Computed values

Compound	Space group	Method	Electron effective mass [m_0]
monoclinic C₁₈H₁₄N₂O₂S₂	No. 14	r²SCAN+rVV10	8.80
NaScAt4	P2/m	r²SCAN+rVV10	1.20